Simulation summary

SCAN+rVV10 gives Sc2Se2Te (Immm, no. 71) ((001) in-plane biaxial strain of -0.5%) an electron effective mass of 0.54 mₑ.
r2SCAN+D3(BJ) predicts that Mo2SSeTe2 (R3m) has an electron effective mass of 0.86 mₑ.
mBJ predicts that Sr2ZrO2S2 (I4/mmm) has an electron effective mass of 0.89 mₑ.
PBEsol+D3(BJ) predicts that Ba2SiO4 (P21/m, no. 11) ((100) in-plane biaxial strain of -3.6%) (remark: doubtful) has an electron effective mass of 0.49 mₑ.